First-principles data

When the aqueous cleavage of the Nb-N bond of NbO(OH)2-NHNbO(OH)2 (a cluster model of the oxidised surface of a nitride of Nb) by H2O2 (keeping its O-O bond) (3 further explicit waters, etchant at 1 mol/L, a path on which the metal first binds the new group) is calculated with B3LYP-D4/C-PCM (remark: this method missed its lab check; rough, as its top isn't a saddle; the metal has fewer neighbors than in many solids, so may react far more easily than its film; the metal may hold too few waters; ωB97M-V's barriers on metals are below measured ones; forms with a further bridge, which can be much lower, were left out), the Gibbs free energy increase at 25 °C between the two points that define the ωB97M-V barrier is 20.4 kJ/mol.
We ran ωB97M-V/C-PCM//B3LYP-D4 on HCl + In(OH)2(OIn(OH)2(H2O))(H2O) = InCl(OH)2(H2O) + In(OH)3(H2O) (aqueous, left to right) (un-ionized molecules at 1 M in pure water, without explicit solvation) (remark: checked against only a few measurements) and found that its reaction Gibbs energy ΔrG at 25 °C is -49.1 kJ/mol.
When substitutional copper (Cu_Si) in diamond cubic Si in #227 (charge -2, spin 1/2, about Cs symmetry, nucleus: Si with 4 Si at 2.36 Å, 7.54 Å from the atom with the most spin, mean of 2 alike) is calculated with HSE06, the ∫(ρ↑ − ρ↓) dV over the atom's Voronoi cell is 0.020 electrons, the s-orbital spin population in the atom's PAW sphere is 0.002 electrons, the spin-up minus spin-down p occupation in the atom's PAW sphere is 0.007 electrons and the d contribution to the site's PAW-sphere spin magnetisation is 0.001 electrons.
When CH3CH(CH2)OH* → CH3C(CH2)OH* + H* on Ru(0001) is calculated with harmonic transition-state theory on rev-vdW-DF2 (remark: this method missed its lab check on barriers), the base-10 logarithm of the forward reaction rate constant in s⁻¹ at 200 °C is 9.8, the base-10 logarithm of the forward reaction rate constant in s⁻¹ at 300 °C is 10.3, the base-10 logarithm of the forward reaction rate constant in s⁻¹ at 400 °C is 10.7 and the log10(k_rev/s⁻¹) at 300 °C, per site at unit coverages is 5.6.
When an O atom (bonded to 2 In, 1 Ga and 1 Zn; 3.58 Å from the defect) at an O vacancy holding one H (charge -1; as H on metal; the missing O was bonded to 1 In and 2 Ga; nearest metals Ga at 1.4 Å, In at 1.9 Å, Ga at 2.1 Å, In at 3.4 Å and Ga at 3.5 Å) in amorphous In-Ga-Zn oxide (In:Ga:Zn = 1:4:1) is calculated with r²SCAN (remark: not checked against measurements; a learned potential made the glass; metals trap two of the electrons, and in HSE06 such forms are almost never as stable as charge +1; without the cell's charged background, about 0.2 eV higher per unit of positive charge; with the core hole its sign may differ), the O 1s XPS binding energy shift (initial-state approximation) referenced to the mean of all O sites in the defect-free film is -0.09 eV and the O 1s BE shift (initial state only, same atom, defective minus pristine) is -0.32 eV.
When hydrolysis of the Si–N bond in the silicon nitride cluster model Si(NH2)2F-NHSiH3 by water in aqueous solution (microsolvated by 6 additional waters, in pure water, associative channel) is calculated with ωB97M-V/SMD//B3LYP-D4 (remark: this method missed its lab check), the electronic energy of the post-reaction complex with respect to the separated reactants is -125.9 kJ/mol.
We ran LAK on r2SCAN geometries on an O atom (bonded to 2 In and 1 Ga; 3.75 Å from the defect) at interstitial H (charge -1; as H on metal; nearest metals Zn at 1.6 Å, Zn at 1.7 Å, Zn at 3.0 Å, Ga at 3.1 Å and Zn at 3.2 Å) in a-InGaZnO4 (remark: such values missed their lab check; a learned potential made the glass; usually not the lowest form at this charge) and found that its ¹⁷O NMR quadrupolar coupling parameter C_Q is 3.62 MHz.
When a Cl atom (in Cl3Ti; bonded to Ti) of reacted TiCl4 (split into Cl3Ti (on Co and Si) and Cl (on Co and Si)) on uncovered (111) face of CoSi2 with a terminal silicon–cobalt–silicon trilayer (adsorption density 0.91 nm⁻²) is calculated with RPBE ΔSCF on r2SCAN+rVV10 geometries (remark: not checked against measurements; other products may be lower), the ΔBE(Cl 2p3/2) vs. Cl bonded to Ti in TiCl4(g) (adsorbate-free surface work function Φ added) is -3.06 eV.
We ran ωB97M-V//ωB97X-D3(BJ) on the gas-phase dissociation HfMe2⁻ → HfMe + CH3⁻ (remark: not checked against measurements) and found that its energy change on dissociation at 0 K is 3.29 eV.
When the reaction Ge-H* + PCl3 → Ge-Cl* + PHCl2 on H-terminated Si0.5Ge0.5(100)-(2×1) (one H per dimer atom) (1.22 nm² periodic slab, gas held at 10 Pa) is calculated with transition-state theory on optB88-vdW//r2SCAN+rVV10 (remark: r2SCAN+rVV10 missed its lab check on sticking probabilities; a lower path may exist; one random arrangement of the alloy), the log10 of the site-normalised net rate (s⁻¹) at 150 °C, parallel reactions not considered is -8.1, the log10 of the site-normalised net rate (s⁻¹) at 250 °C, parallel reactions not considered is -6.5, the log10 of the site-normalised net rate (s⁻¹) at 350 °C, parallel reactions not considered is -5.4 and the log10 of the site-normalised net rate (s⁻¹) at 450 °C, parallel reactions not considered is -4.6.
We ran RPBE-D3//r2SCAN+rVV10 on NH3 adsorbed on the hydroxylated anatase TiO2 (001) surface (4.7 terminal OH nm⁻²) (molecular adsorbate, areal density 0.78 nm⁻²) (remark: not checked against measurements; the real surface's reconstruction is left out; at best metastable, as a reacted form is lower in r2SCAN+rVV10) and found that its Ead (negative values indicate attraction to the surface) is -0.72 eV.
When aqueous-phase scission of the gallium–phosphorus bond in Ga(OH)2(H2O)-PH2 (a molecular model for GaP) by the OH⁻ ion (no further explicit waters, etchant at 1 mol/L, an alternative to the lowest path found, hydrolysis) is calculated with r2SCAN-D4/SMD//B3LYP-D4 (remark: this method missed its lab check; the metal has fewer neighbors than in many solids, so may react far more easily than its film; the metal may hold too few waters; with so few waters the separated reactants lie too high, so the etchant seems too reactive; ωB97M-V's barriers on metals are below measured ones), the ΔG‡(25 °C, largest rise from reactants or any earlier minimum) is 111.9 kJ/mol.
We ran RPBE ΔSCF on r2SCAN+rVV10 geometries on an N atom (bonded to 2 C and Si, and to Ti of the surface; one of 2 alike) of intact adsorbed SiMe2(NMe2)2 on bare TiN (100) substrate (adsorption density 0.86 nm⁻²) (remark: its lab check passed, but had no case like this; the hole is probably overscreened in this small cell) and found that its N 1s BE (vs. EF, one-point calibration to experiment) is 400.71 eV and its XPS chemical shift of N 1s from the substrate component is 3.49 eV.
We ran HSE06 on Bi adatom on freestanding monolayer 1T-SnS2 (remark: such values missed their lab check) and found that its ε(+2/+1) − Ev is 0.56 eV, its Ec − ε(+2/+1) is 1.96 eV and its charge-state transition energy E(+2/+1) on the absolute vacuum scale is -6.88 eV.
When the loss of Cl⁻ from BaCl2 on gas-phase electron attachment to leave neutral BaCl is calculated with PBE0-D3(BJ)//ωB97X-D3(BJ) (remark: not checked against measurements), the thermodynamic threshold energy at 0 K is 1.40 eV.
When a-In-Ga-O (In:Ga = 2:1) containing an H_i defect (simulation cell of 180 atoms, sample ID 4, Fermi level at the conduction band bottom, energies vs. ½H2) is calculated with HSE06 (remark: a learned potential made the glass; not checked against measurements), the defect formation energy at the lowest-energy site, q = +1 is -1.18 eV and the formation energy at the most stable site in charge state -1 (hydride only at charge -1) is 0.59 eV.